First-principles data

crystal	space group	theory	states at Fermi level with spin-orbit coupling [per eV per atom]
intermetallic YMgAu2Al2	P-3m1	r2SCAN	0.45